DFT results

Crystal & Case & Theory & Remark & Result \\
\hline
slab model of the orthorhombic Pca21 Hf$_{0.5}$Zr$_{0.5}$O$_{2}$ (111) surface (free-standing, 6 cation layers) & polar axis c, Hf and Zr in alternate planes, with 1 × (OH⁻ added on the positive face and H⁺ added on the negative face), doped with 2 N for O and 1 O vacancy per 45 Å² cell, dopants in the outermost cation layer at the polarization's positive face & one-shot HSE06 on r2SCAN+rVV10 orbitals and geometries & not checked against measurements; includes a lasting rearrangement of the host; sensitive to the arrangement of H; the k-mesh can miss a band edge & ionization energy at the positive polar face 6.67 eV; IP on the negative side of the polarization 6.33 eV; electron affinity χ of the positively poled surface 1.75 eV; depth of the conduction band minimum below the vacuum level of the negative polar face 1.41 eV; theoretical band gap (counting any surface states) 4.92 eV \\
a free-standing (001) film of 4 cation layers cut from tetragonal (P42/nmc) ZrO2 & indexed on a 3.6 × 3.6 × 5.2 Å cell, with 2 H2O taken up on each face per 26 Å² cell & HSE06 on r2SCAN+rVV10 geometries & this method missed its lab check; it may have no barrier to the lower form; sensitive to the arrangement of H; only metastable; the k-mesh can miss a band edge & depth of the bulk valence band maximum below the average of the two surface vacuum levels 6.05 eV \\
unsupported monoclinic θ-Al$_{2}$O$_{3}$(001) film (C2/m, 5 cation layers) & indexed on a 11.8 × 2.9 × 5.6 Å cell, bare & HSE06 on r2SCAN+rVV10 geometries & this method missed its lab check; the k-mesh can miss a band edge & IE from the bulk valence band edge (higher-E$_{vac}$ face) 10.96 eV \\
unsupported ($\bar{1}$11) nanosheet comprising 6 cationic layers of m-HfO$_{2}$ (P21/c) & 2×1 cell, bare, doped with 2 Y for Hf and 1 O vacancy per 87 Å² cell, dopants in the middle layers & r2SCAN+rVV10 & not checked against measurements; the k-mesh can miss a band edge & E$_{vac}$ − E$_{VBM}$ at the surface with the higher E$_{vac}$ 6.85 eV; IE (lower-E$_{vac}$ face) 6.64 eV; E$_{vac}$ − E$_{CBM}$ at the surface with the higher vacuum level 3.01 eV; electron affinity of the surface with the lower vacuum level 2.79 eV; theoretical band gap (counting any surface states) 3.84 eV \\
free-standing (110)-cut membrane of rutile-structured GeO$_{2}$ (P42/mnm) comprising 4 cationic layers & 2×1 cell, with 2 HF taken up on each face per 36 Å² cell & r2SCAN+rVV10 & not checked against measurements; sensitive to the arrangement of H; the k-mesh can miss a band edge & mean IE of the two faces 8.35 eV; electron affinity χ (two-surface average) 5.39 eV; theoretical band gap (counting any surface states) 2.96 eV \\
a free-standing (-111) film of 6 cation layers cut from monoclinic (P21/c) Hf0.5Zr0.5O2 & Hf and Zr in alternate planes, bare, doped with 1 Ce for Hf per 44 Å² cell, dopants in the second cation layer & r2SCAN+rVV10 & not checked against measurements; the k-mesh can miss a band edge & E$_{vac}$ − E$_{VBM}$ at the surface closest to the dopants 6.78 eV; ionisation potential of the surface furthest from the dopants 6.84 eV; electron affinity E$_{ea}$ of the film face nearer the dopant atoms 4.87 eV; electron affinity of the far surface 4.93 eV; theoretical band gap (counting any surface states) 1.90 eV \\
a free-standing (101) film of 8 cation layers cut from monoclinic (P21/c) HfO2 & with 3 H2O taken up on each face per 41 Å² cell & one-shot HSE06 on r2SCAN+rVV10 orbitals and geometries & not checked against measurements; sensitive to the arrangement of H; the k-mesh can miss a band edge & mean IE of the two faces 6.84 eV; electron affinity χ (two-surface average) 0.77 eV; theoretical band gap (counting any surface states) 6.08 eV \\
a free-standing (-111) film of 6 cation layers cut from monoclinic (P21/c) ZrO2 & with 2 H2O taken up on each face, doped with 1 Ti for Zr per 44 Å² cell, dopants in the middle layers & one-shot HSE06 on r2SCAN+rVV10 orbitals and geometries & not checked against measurements; sensitive to the arrangement of H; the k-mesh can miss a band edge & E$_{vac}$ − E$_{VBM}$ at the surface with the higher E$_{vac}$ 7.34 eV; IE (lower-E$_{vac}$ face) 7.27 eV; E$_{vac}$ − E$_{CBM}$ at the surface with the higher vacuum level 2.22 eV; electron affinity of the surface with the lower vacuum level 2.15 eV; theoretical band gap (counting any surface states) 5.12 eV \\
free-standing ZrO$_{2}$ slab (parent phase: tetragonal P42/nmc, orientation: (101), cation layers: 6) & indexed on a 3.6 × 3.6 × 5.2 Å cell, bare, doped with 2 Sc for Zr and 1 O vacancy per 45 Å² cell, dopants in the second cation layer & one-shot HSE06 on r2SCAN+rVV10 orbitals and geometries & not checked against measurements; the doped film is only metastable; the k-mesh can miss a band edge & E$_{vac}$ − E$_{VBM}$ at the surface closest to the dopants 6.96 eV; ionisation potential of the surface furthest from the dopants 7.88 eV; electron affinity E$_{ea}$ of the film face nearer the dopant atoms 1.46 eV; electron affinity of the far surface 2.39 eV; theoretical band gap (counting any surface states) 5.50 eV \\